First-principles data

PBEsol ΔSCF on r²SCAN+rVV10 geometries predicts that a C atom (bonded to 3 H and C; one of 6 alike) of intact adsorbed SiH2(NHtBu)2 on bare monoclinic ZrO2(-111) (coverage 0.75 per nm²) (remark: not checked against measurements) has a core-level C 1s binding-energy shift (relative to C bonded to 3 H and C in gaseous SiH2(NHtBu)2) of -0.36 eV.

ωB97M-V/SMD//B3LYP-D4 gives the first transition state in the aqueous cleavage of the Si-O bond of Si(OSiH3)(CH3)2-OSiH3 (a cluster model of a low-k organosilicate) by F⁻ with NH4⁺ (3 further explicit waters, etchant at 1 mol/L, its parts already together, associative path; at this point: Si-F forms) a WBI(Si–O_leaving) of 0.67, a central Si atomic charge (IAO) of 1.68 e, an IAO charge q(O) of the leaving atom of -0.99 e and a bond order (Wiberg) of the nascent Si–F bond of 0.23.

PBE0-D3(BJ)/SMD//B3LYP-D4 predicts that the wet-etch reaction in which aqueous F⁻ breaks the Si-Si bond of silicon modeled as a SiH(SiH₃)₂-SiH₃ cluster (4 added explicit waters, c(etchant) = 1 mol/L, along the associative path) (remark: this method missed its lab check) has an effective activation Gibbs energy at 25 °C (maximum rise above the lowest preceding minimum, reactants included) of 119.1 kJ mol⁻¹ and a log10 k (Eyring, per bond, k in s⁻¹, 25 °C, 1 M etchant) of -8.1.

rev-vdW-DF2 on r²SCAN+rVV10 geometries gives the reaction P=O + HCl → P(Cl)-OH of one molecule with one P=O bond in amorphous Si₂₈B₆P₄O₇₅ (BPSG, 3 B : 2 P : 14 Si) (one 1.45 Å double bond taken as a low-TS, low-product site, its attacked P bound to 4 O and its double-bond O bound to 1 P) (remark: not checked against measurements; the glass is a bond-switching model) an energy of the molecular precursor state relative to the gas-phase molecule plus the empty glass of -0.49 eV.